DFT results

When SnPt2S2Se4 [C2/m] is calculated with rVV10, the formation energy is -0.42 eV/atom.
We ran PET-OMat-S (machine-learned potential) on VMnAl2 [F-43m] and found that its formation energy is -0.24 eV/atom.
When Mg4AlSn [P4/mmm] is calculated with DFT (LDA), the formation energy is -0.02 eV/atom.
We ran DFT-r2SCAN on ScTiN [P3m1] and found that its formation energy is -1.36 eV/atom.